Simulation summary

HSE gives Si on Hf's site near the interface of amorphous HfO2 on amorphous SiO2 (0.3 Å into the amorphous HfO2 from interface 2, at a site bonded to 7 O) (remark: one site in one model; shallow levels aren't counted) a lowest-formation-energy charge state with the Fermi level at the valence band edge of amorphous HfO2 of 2 e and a stable charge state at the CBM of amorphous HfO2 of -2 e.